DFT results

We ran optB88-vdW on VWS₄ (C2/m, No. 12) and found that its mean density of states in a window of roughly ±0.4 eV centred on EF is 0.449 states/eV per atom.